| crystal | case | theory | remark | result |
|---|---|---|---|---|
| TaH3Cp2 adsorbed on N-terminated ε-TaN(10-11) | - | detailed balance with unit sticking on RPBE//rev-vdW-DF2 | the same calculation in rev-vdW-DF2 missed its lab check on binding energies; an adsorbate's ring lies on the surface, and has nearly left its metal | log₁₀ of the desorption rate coefficient in s⁻¹ at 200 °C 3.3; log₁₀ of the desorption rate coefficient in s⁻¹ at 300 °C 5.9; log₁₀ of the desorption rate coefficient in s⁻¹ at 400 °C 7.8 |
| monoclinic HfO₂ | Zr_Hf–Lu_Hf complex, charge 0, spin 1/2, about C1 symmetry, nucleus: Hf with 7 O at 2.04 to 2.20 Å, 2.11 Å from the atom with the most spin | DFT-HSE06 | the isotropic part lacks core polarization | ¹⁷⁷Hf principal hyperfine coupling constant (smallest in magnitude) -18.5 MHz; principal component of A(¹⁷⁷Hf) with the second-largest magnitude -19.8 MHz; hafnium-177 hyperfine interaction tensor eigenvalue farthest from zero -21.5 MHz |